Simulation summary

| Formula | Space group | System | Functional | Remark | Result | measured |
|---|---|---|---|---|---|---|
| HfWSn | I4/mmm, no. 139 | - | DFT (r2SCAN) | - | ΔHf -0.06 eV/atom | - |
| AgHg2GaTe4 | I-42m, no. 121 | - | hybrid DFT (HSE06) | - | volume per atom 33.1 Å³/atom | - |
| Ni2AgGa | I4/mmm, no. 139 | - | DFT (r2SCAN) | - | electronic DOS in a window of about ±0.2 eV centered on the Fermi energy 0.349 states/eV per atom; average electron speed at the Fermi level 6.891 10⁵ m/s | - |
| W2NbMo5 | C2/m, no. 12 | - | DFT-PBEsol | - | θD^el 405.8 K | - |
| niobium disulphide | R-3m, no. 166 | - | DFT (LDA) | - | volume per atom 18.4 Å³/atom | - |
| ordered Si0.5Ge0.5O2 | P1, no. 1 | biaxially strained by +0.5% in the (100) plane | DFT (LDA) | - | calculated minimum direct band gap 4.355 eV | - |
| NaScAg2Cl6 | R3, no. 146 | - | hybrid DFT (HSE06) | - | volume per atom 24.6 Å³/atom | - |
| MnAl | Pm-3m | -0.8% biaxial strain in the (110) plane | MACE-MPA-0 (machine-learned potential) | - | E_strain 1.292 meV per atom; mean biaxial stress (tension positive) -2.016 GPa | - |
| SrAg5 | P6/mmm, no. 191 | (11-20)-plane biaxial strain: +3%, cell clamped out of plane | DFT-PBEsol | - | lowest optical phonon frequency at Γ (imaginary shown as negative) 42.65 cm⁻¹ | - |
| ordered AlAs0.5Sb0.5 | P4/nmm, no. 129 | - | AM05 | - | volume per atom 20.4 Å³/atom | - |
| Ba2Bi2O2S3 | C2/m | - | DFT (r2SCAN) | - | ρ_calc 6.061 g cm⁻³; mean nearest-neighbor separation 2.440 angstrom; lattice constant a 13.70 angstrom; lattice parameter b 4.080 angstrom; c-axis length 9.839 angstrom; β (conventional cell) 125.1 deg | - |
| HP-bismuth(III) oxide | - | biaxially strained by +0.8% in the (10-10) plane | hybrid DFT (HSE06) | - | calculated minimum direct band gap 2.755 eV; E_strain 0.442 meV per atom; mean biaxial stress (tension positive) 0.571 GPa | unstrained Bi2O3 (β, tetragonal, P-421c): band gap 2.58 eV |
| InTaO4 | Cmmm | +1% uniaxial strain along [100] | DD-RSH-CAM | - | calculated energy gap 4.97 eV | - |
| TaMoCN | P-3m1, no. 164 | - | DFT-PBEsol | - | single-crystal elastic constant C33 798.8 GPa; single-crystal elastic constant C44 270.2 GPa; Poisson's ratio νH in the Hill approximation 0.225; isotropic aggregate VP 7.383 km s⁻¹; transverse sound velocity vt of the polycrystalline aggregate 4.397 km s⁻¹; θD^el 661.5 K | - |
| LiZnSH | R-3m, no. 166 | - | DFT (r2SCAN) | - | ΔHf -0.75 eV/atom | - |
| Ge2SSe2Te | P3m1, no. 156 | - | rVV10 | - | volume per atom 24.3 Å³/atom | - |
| B2 NiAl | Pm-3m | +1.5% shear strain between [110] and [001] | DFT (r2SCAN) | - | mean nearest-neighbor separation 2.462 angstrom; smallest first-neighbour distance of nickel 2.462 angstrom; longest Ni–neighbour distance in the first coordination sphere 2.497 angstrom | - |
| CN2OS2 | P212121 | at 2 GPa | HSE06+D3(BJ) | without LO-TO splitting | highest optical phonon frequency at Γ 2288 cm⁻¹ | - |
| Ag4ZrTe3S | Cm, no. 8 | - | DFT-PBEsol | without LO-TO splitting | highest optical phonon frequency at Γ 358 cm⁻¹ | - |
| ordered GaP0.4As0.6 | C2, no. 5 | - | DFT (LDA) | - | reciprocal of the direction-averaged inverse hole effective mass 0.117 m_e | - |
| Ta3ZrW2 | P4/mmm, no. 123 | +3% uniaxial strain parallel to [001] | hybrid DFT (HSE06) | - | electronic DOS in a window of about ±0.2 eV centered on the Fermi energy 0.775 states/eV per atom; E_strain 8.767 meV per atom; uniaxial tensile stress (negative in compression) 5.190 GPa | - |
| Rb2NaInICl3 | Pm | - | evGW0@r²SCAN | - | calculated energy gap 5.68 eV | - |
| ordered Mg0.75Zn0.25Te | P-43m, no. 215 | biaxially strained by +3% in the (111) plane | PET-OMAD-S (machine-learned potential) | - | E_strain 11.74 meV per atom; mean biaxial stress (tension positive) 1.921 GPa | - |
| MgCo4Te2Se3 | P1 | - | AM05 | - | magnetization M 0.18 Bohr magnetons per atom | - |